DFT results

Crystal & Symmetry & System & Theory & Remark & Result \\
\hline
hydroxylated alpha-phase Al$_{2}$O$_{3}$ (0001) with 15.3 × 10¹⁴ bridging OH groups per cm² & - & Al atom (in a molecule with no bond to the surface; bonded to 3 C) of intact adsorbed Al2Me6, adsorption density 0.73 nm⁻² & HSE06 ΔSCF on r2SCAN+rVV10 geometries & its lab check passed, but had no case like this; partly dissociated, with a bond stretched by over 18% & binding energy offset of the aluminum 2p3/2 photoemission peak from the substrate's own peak -0.63 eV \\
layered hexagonal (held flat) AlN with C on 2.08% of the anion sites and O on 2.08% of the anion sites & - & Al$_{48}$CN$_{46}$O cell at its equilibrium lattice parameters & r2SCAN+rVV10 & - & mean atomic charge of Al from Bader analysis 2.53 e; mean atomic charge of N from Bader analysis -2.53 e; mean atomic charge of C from Bader analysis -3.20 e; mean atomic charge of O from Bader analysis -1.80 e \\
HfO$_{2}$ (hafnium dioxide) & Pca2$_{1}$ & fluorine incorporated on the oxygen sublattice next to lanthanum incorporated on the hafnium sublattice, most stable geometry for each charge state & DD-r2SCAN & not checked against measurements & lowest eigenvalue of the elastic dipole tensor in charge state -2, with the Fermi level at the VBM (positive for lattice expansion) 17.6 eV; intermediate principal component of the defect elastic dipole in charge state -2, Fermi energy at the valence-band maximum, positive for a defect that expands the host 20.1 eV; largest principal value of the elastic dipole tensor in charge state -2 with the Fermi level at the VBM (positive for lattice expansion) 34.3 eV \\
SiHCl$_{3}$ on the Si-terminated RhSi(011) surface (MnP type, axes b < a < c) with a precoverage of 10.1 F per nm² & - & slab cell with a surface area of 1.58 nm² & optB88-vdW//rev-vdW-DF2 & the same calculation in rev-vdW-DF2 missed its lab check on clean surfaces; the surface itself rearranges; the layer rearranges into a lower form than its reference; may include a further rebuilding of the surface; it binds differently on the clean surface & shift in adsorption energy vs. the clean surface (positive if weaker) -0.05 eV \\
gas-phase reaction Ta(CH$_{3}$)$_{3}$Cl$_{2}$ + N$_{2}$H$_{4}$ → Ta(NH$_{2}$NH)(CH$_{3}$)$_{3}$Cl + HCl & - & - & PW6B95-D3(BJ)//ωB97X-D3(BJ) & the same calculation in ωB97M-V missed its lab check on transition metals' reaction enthalpies & reaction enthalpy ΔH$_{r}$ (298 K) 13.4 kJ/mol \\
amorphous oxide with a metal composition of In:Ga:Zn = 3:1:1 & - & Ga atom (bonded to 4 O at 1.82 to 1.88 Å), quenched structure 6, no defects & r2SCAN with semicore states & such values missed their lab check; a learned potential made the glass & ⁷¹Ga C_Q -12.1 MHz \\
wurtzite zinc(II) oxide & P6$_{3}$mc & ruthenium incorporated on the zinc sublattice, direction-averaged, defect charge +2, carrier-phonon scattering not included & r2SCAN + T-matrix and Boltzmann transport & this method missed its lab check on dopants that give free carriers; the defect's scattering is probably a little low & n$_{defect}$ for a 10% reduction in κ$_{L}$ at 300 K 7.6e+18 per cm³; n$_{defect}$ for a 50% reduction in κ$_{L}$ at 300 K 1.4e+20 per cm³ \\
zinc-blende gallium(III) phosphide & F$\bar{4}$3m & tantalum incorporated on the gallium sublattice, net magnetization 0 μB (q = +2), 1 μB (q = +1) & DFT-r2SCAN & such barriers missed their lab check, and real ones can be far lower & classical hole-capture energy barrier from the crossing of the configuration-coordinate curves, initial charge +1 0.00 eV; non-radiative hole-capture barrier by Marcus theory, starting from charge state +1 0.00 eV \\
Au(100) slab, initially bare, with F surface coverage of 17.8 atoms per square nanometre & - & reaction 1/2 F2(g) → F(surface), 1.34 nm² slab cell & r2SCAN+rVV10 & this method missed its lab check; a rebuilt layer, which a real surface needn't reach & mean energy of reaction for building up this coverage from zero -1.85 eV; mean energy change of the reaction on going from 11.9 nm⁻² to this coverage -1.70 eV \\
ZrSi$_{2}$ (zirconium disilicide) & Cmcm & vacancy-assisted cobalt migration, Zr-site substitution with a V_Zr partner, c < a < b setting & PBEsol on r2SCAN geometries & not checked against measurements; activation energies built on it missed their lab check & migration energy along [100] 3.81 eV; upper limit of the migration energy within the (010) plane 3.98 eV; upper bound on the migration barrier for three-dimensional diffusion 5.22 eV; highest saddle-point energy for solute jumps, relative to the most stable solute–vacancy pair 2.70 eV \\
vacant O site near the amorphous SiO$_{2}$/monolayer MoS$_{2}$ interface & - & a-SiO$_{2}$ side, 5.1 Å from interface 1, site with 2 Si nearest neighbors & HSE06+D3(BJ) & one site in one model; not converged with the cell's size; this method missed its lab check; includes rebonding & mass-weighted structural difference between the equilibrium geometries in charge states +2 and 0 13.2 amu^½ Å \\
cubic Y2O3 & Ia-3 & Al on Y's site next to Ge on Y's site, charge -1, C1 symmetry, atom: the defect's Al, with 4 O as neighbours & DFT-r2SCAN & - & Einstein wavenumber ν̃_E in the stiffest direction with the remaining atoms held fixed 475 cm⁻¹; single-atom vibrational frequency along the axis of intermediate stiffness with all other atoms frozen 435 cm⁻¹; Einstein wavenumber along the softest principal axis (all other atoms fixed) 409 cm⁻¹ \\
the aqueous conversion of [CrO2(C2O4)(H2O)] (distorted trigonal bipyramidal, singlet, ligand bound by 2 carboxyl O) to [CrO2(C2HO4)(OH)] (tetrahedral, singlet, ligand bound by 1 carboxyl O, protonated at carboxyl O) & - & balanced by liquid water; ligand, in any protonation state: oxalate & ωB97M-V/SMD//B3LYP-D4 with no outer waters & not checked against measurements & change in standard Gibbs free energy at 25 °C 0.4 kJ/mol \\
nitrided SiO$_{2}$ film on the Si(001) substrate & - & Si atom (bonded to 1 O at 1.69 Å, 1 N at 1.75 Å and 2 Si at 2.33 to 2.36 Å; bonded to the added O; 1.2 Å into the Si from the interface) at a regular Si-Si bond with added H and OH (charge 0; 1.0 Å into the Si from the interface) in a stack & PBEsol ΔSCF on HSE06 geometries & atoms' shifts narrowly missed their lab check; one small model of the interface; the frozen core made Si's shifts 12% too large in test molecules & Si 2p XPS chemical shift from the mean binding energy inside the defect-free silicon 1.35 eV; ΔE$_{init}$(Si 2p) relative to the mean binding energy inside the defect-free Si 0.81 eV; final-state relaxation part of the Si 2p chemical shift vs. the average line inside defect-free silicon 0.54 eV \\
bare Pt(111) & - & Si atom (in C6H14NSi; bonded to N, and to 3 Pt of the surface) of reacted SiH3(NiPr2) (split into C6H14NSi (on Pt) and 3 × H (on Pt)), coverage 0.94 per nm² & RPBE ΔSCF on r2SCAN+rVV10 geometries & its lab check passed, but had no case like this; other products may be lower & Si 2p3/2 binding energy (referenced to the Fermi level, calibrated to one measured line) 99.77 eV \\
the reaction CH3OH* → CH3O* + H* on Ru(10-15) precovered with 1.2 dmbd per nm² & - & 1.69 nm² cell, dmbd: 2,3-dimethylbutadiene & r2SCAN+rVV10//rev-vdW-DF2 & the same calculation in rev-vdW-DF2 missed its lab check on clean surfaces' barriers; any barrier to entering the layer is left out & transition-state energy relative to the gas-phase reactant -0.62 eV \\
surface reaction Mo((CH$_{3}$)$_{3}$CN)2Cl$_{2}$(a) → Mo(CH$_{3}$C(CH$_{2}$)(CH$_{3}$)N)((CH$_{3}$)$_{3}$CN)Cl$_{2}$(a) + H(a) on Mo(110) with a preadsorbed Cl density of 6.8 nm⁻² & - & slab cell with a surface area of 1.75 nm² & r2SCAN+rVV10//rev-vdW-DF2 & the same calculation in rev-vdW-DF2 missed its lab check on clean surfaces' barriers & transition-state energy relative to the gas-phase reactant -1.53 eV; transition-state destabilization relative to the clean surface, both energies referenced to the gas (positive = less stable) 3.86 eV \\
α-cristobalite SiO$_{2}$(101) surface with 4.9 single silanol groups per nm² & - & band of the Si-O stretch of OH bonded to Si (2 modes per cell) at the reacting site after the step Al-O-H* + Hf(NMe2)4 → Al-O-Hf(NMe2)3* + HNMe2 (earlier: AlMe3 monomer binds at O-H and loses Me as CH4, then H2O replaces the grafted group's Me with OH, releasing CH4 (twice)), 1.6 nm² per periodic cell & r2SCAN+rVV10 & not checked against measurements; the product may have lower forms & absolute IR intensity A per cell (E-field perpendicular to the surface) 90 km/mol \\
a-In-Zn-O (cation ratio In:Zn = 1:5) & - & O vacancy with one H 2.0 Å away (charge 0; as H on metal; the missing O was bonded to 4 Zn; the metals nearest to the vacant site are Zn at 1.9 Å, Zn at 1.9 Å, Zn at 2.3 Å, Zn at 2.4 Å and Zn at 3.4 Å) & LAK on r2SCAN geometries & not checked against measurements; a learned potential made the glass; it may ionize in a larger cell; this form is never the stable one in HSE06 & rms EPR linewidth ΔB$_{rms}$ (whole pattern, In, Ga and H hyperfine structure) 6.5 mT; overall ESR hyperfine broadening from In, Ga and H nuclei (standard deviation σ, single dominant nucleus excluded) 4.2 mT; PR_spin (fraction of cell, ≈150 atoms) 0.075 \\
a-InGaZnO$_{4}$ with OH (reconstructed) & - & recoil ejection of Zn from the surface, kick along the outward normal to the Zn atom, which has 4 Zn-O bonds to the surface and lies 1.66 Å below the highest atom, 1.16 nm² cell at 0 K, one trajectory after a recoil of 14.99 eV, the departing fragment being the kicked atoms with any ligands that hung on them, less any that have broken away & r2SCAN molecular dynamics & a learned potential made the glass & normal kinetic energy of the departing fragment at 70.69 fs 3.00 eV; normal kinetic energy of the departing fragment at 90.19 fs 2.10 eV; normal kinetic energy of the departing fragment at 111.19 fs 1.26 eV; normal kinetic energy of the departing fragment at 154.89 fs 0.30 eV \\
monoclinic zirconium oxide & - & niobium incorporated on the zirconium sublattice, charge 0, spin 1/2, about C1 symmetry, nucleus: Zr with 7 O at 2.05 to 2.28 Å, 3.43 Å from the atom with the most spin & DD-PBE0 on HSE06 geometries & - & integrated spin magnetization in the atom's Voronoi volume 0.008 electrons \\
bilayer of a-SiO$_{2}$ on top of a-InGaZnO$_{4}$ & - & O atom (bonded to 1 H at 0.99 Å, 2 Zn at 2.00 to 2.09 Å and 1 In at 2.21 Å; bonded to the added H; 3.4 Å into the amorphous InGaZnO4 from the interface) at interstitial H (charge +1; 2.5 Å into the amorphous InGaZnO4 from the interface) in a stack & r2SCAN ΔSCF on HSE06 geometries & atoms' shifts narrowly missed their lab check; one small model of the interface & O 1s binding energy shift relative to the average inside the defect-free amorphous InGaZnO$_{4}$ 1.67 eV \\
Si(001)–Al$_{2}$O$_{3}$ interface & - & O atom (bonded to 3 Al at 1.83 to 1.85 Å; 2.3 Å from the defect's centre; 2.7 Å into the amorphous Al2O3 from the interface) at an O vacancy (charge 0; 2.8 Å into the amorphous Al2O3 from the interface) in a stack & DFT-HSE06 & one small model of the interface & IAO atomic charge of oxygen in the electronic ground state -0.89 e \\
gas-phase ligand-exchange reaction TaBr$_{5}$ + BCl$_{3}$ → TaBr$_{4}$Cl + BBrCl$_{2}$ & - & - & transition-state theory with Eckart tunneling on ωB97M-V//ωB97X-D3(BJ) & not checked against measurements & log10 P$_{rxn}$ (per collision, T = 100 °C, high-pressure limit) -6.8; log10 P$_{rxn}$ (per collision, T = 200 °C, high-pressure limit) -6.5; log10 P$_{rxn}$ (per collision, T = 300 °C, high-pressure limit) -6.3; log10 P$_{rxn}$ (per collision, T = 400 °C, high-pressure limit) -6.2 \\
bare NiSi(010), in the setting Pnma, whose b is the shortest axis & - & surface Ni atom (bonded to H and 3 Si, and to Si of the adsorbate; 0.2 Å above the adsorbate-free surface's top heavy atom) beside intact adsorbed SiH2, coverage 0.89 per nm² & RPBE ΔSCF on r2SCAN+rVV10 geometries & its lab check passed, but had no case like this; the thin slab distorts; the surface is metastable, as it has a lower form; at best metastable, as a reacted form is lower; a bond of the surface opens & binding energy offset of the nickel 2p3/2 photoemission peak from the substrate's own peak -0.86 eV \\
cubic calcium fluoride & - & interstitial platinum atom & r2SCAN with HSE06 band edges & a lower state may be missing & zero-phonon line energy E$_{ZPL}$ for capture of an electron by the defect with charge +1 4.73 eV; structural relaxation energy after a defect of charge +1 captures an electron 2.38 eV; FWHM at 300 K of the luminescence from electron capture by a centre of charge +1 0.90 eV \\
V_Si near the Si$_{2}$N$_{2}$O/Si(001) interface & - & Δz = 3.5 Å into Si from interface 1, site with coordination 4 (all Si) & DFT-HSE06 & one site in one model; one charge is only metastable; a nearby site is lower; a lower state of another sort isn't counted; a broken-symmetry spin state; this method missed its lab check & vertical CTL (+2 → +1) referenced to the Si VBM -0.13 eV; relaxation energy after the vertical transition from charge +2 to +1 0.15 eV; mass-weighted structural difference between the equilibrium geometries in charge states +2 and +1 2.3 amu^½ Å \\
MoN & Pnma & dissolved Cr, rich limits set by the pure elements or spontaneous vacancies, ignoring other compounds & optB86b-vdW on r2SCAN geometries & not checked against measurements; the perfect host can distort, which makes this less sure; this route is in doubt & equilibrium interstitial diffusion activation energy Q in the Mo-rich limit, measured from its lowest-energy site 7.74 eV; equilibrium interstitial diffusion activation energy Q in the N-rich limit, measured from its lowest-energy site 8.81 eV \\
amorphous oxide with a metal composition of In:Ga:Zn = 5:1:3 & - & nearest metal to an H on metal at interstitial H (charge -1) & DFT-r2SCAN & such values missed their lab check; a learned potential made the glass; some sites include a lasting rearrangement of the glass; most sites probably have a lower form & ⁶⁷Zn QCC magnitude (C_Q), avg. of 11 sites where the metal is Zn 18.0 MHz; unsigned ⁶⁷Zn QCC (C_Q), min. over 11 Zn sites 8.2 MHz; ⁶⁷Zn NMR quadrupolar coupling magnitude abs(C_Q), highest of 11 Zn sites 32.3 MHz; ⁶⁷Zn C_Q magnitude std. dev. (1σ, 11 Zn sites) 6.7 MHz; size of the quadrupole coupling C_Q of ⁶⁷Zn, mean over the 4 sites where it's bonded to 3 O and 1 H 16.1 MHz; size of the quadrupole coupling C_Q of ⁶⁷Zn, mean over the 7 sites where it's bonded to 4 O and 1 H 19.0 MHz \\
N5 Ta4 & I4/m & iridium incorporated on the tantalum sublattice & DFT-r2SCAN & not checked against measurements & solution energy of Ir relative to bulk Ir and bulk Ta 5.40 eV \\
(111)-oriented BaTiO$_{3}$/CaTiO$_{3}$ perovskite superlattice & - & 1 and 1 cation planes in turn, stress-free, space group R3 & DD-PBE0 on r2SCAN+rVV10 geometries & not checked against measurements & calculated band gap 4.1 eV \\
amorphous oxide with a metal composition of In:Ga:Zn = 1:1:2 & - & O atom (bonded to 4 Zn; 3.06 Å from the defect) at an O vacancy holding one H (charge +1; as H on metal; the missing O was bonded to 2 Ga and 1 Zn; nearest metals Ga at 1.7 Å, Zn at 2.1 Å, Ga at 2.4 Å, Zn at 3.5 Å and Zn at 3.6 Å) & DFT-r2SCAN & not checked against measurements; a learned potential made the glass; without the cell's charged background, about 0.2 eV higher per unit of positive charge; with the core hole its sign may differ & initial-state ΔBE(O 1s) vs. the O mean in the defect-free film 0.20 eV; initial-state oxygen 1s core-electron binding energy minus that of the same atom without the defect 0.18 eV \\